{"formula": "Sc8Se3S4", "sg": "C2/m", "case": "neutral Sc vacancy defect (next to 3 S and 2 Se), 30-atom cell", "xc": "OFR2", "electronic density of states near the Fermi level (within about 0.4 eV) [states/eV per atom]": 0.505}
{"formula": "YAl3C3 (yttrium aluminum carbide)", "sg": "P6_3/mmc", "case": "Pb at the Al position (3-fold site), 1 in 18", "xc": "r²SCAN", "lattice constant a [Å]": 3.449, "unit cell dimension c [Å]": 17.34, "average distance from the dopant site to its 3 nearest neighbors [Å]": 2.174, "relative change in volume per atom [%]": 2.215}
{"formula": "TbAg2Si2 (terbium silver silicide)", "sg": "I4/mmm", "xc": "PBEsol", "electronic density of states near the Fermi level (within about 0.4 eV) [states/eV per atom]": 1.464, "spin polarization near the Fermi level [%]": -83.68, "largest single-site spin moment (m_max) [μ_B]": 5.835}
{"formula": "Pt3In2", "sg": "P63/mmc", "case": "Sn substituting for In (site 1 of 3), 1 in 16", "xc": "r²SCAN", "lattice constant a [Å]": 5.615, "unit cell dimension c [Å]": 13.83, "average distance from the dopant site to its 6 nearest neighbors [Å]": 2.703, "relative change in volume per atom [%]": 0.099}
{"formula": "SrPtGe3 (strontium platinum germanide)", "sg": "I4mm", "xc": "PET-OMat-S (machine-learned potential)", "volume [Å3/atom]": 21.1}
{"formula": "InS (indium(II) sulfide)", "case": "2D slab", "xc": "PBEsol", "electron affinity [eV]": 4.58}
{"formula": "chalcopyrite BeGeAs2 (110) surface", "case": "15.3 Å film", "xc": "MS2", "computed E_gap [eV]": 0.51}
{"formula": "As3S2", "sg": "C2/m", "xc": "r²SCAN+D3(BJ)", "remark": "doubtful: the cells may differ in a second way, such as a distortion that only some of them made, so their differences needn't come from the stated change", "volume [Å3/atom]": 20.3}